At the hybrid DFT (HSE06) level, N on O's site near the interface of amorphous SiO2 on amorphous InGaZnO4 (model 2) (3.5 Å into the amorphous InGaZnO4 from interface 2) (remark: one site in one model; includes a wider rearrangement of the stack; this method missed its lab check) shows a (+3/0) charge transition level above the a-InGaZnO4 VBM of 1.43 eV.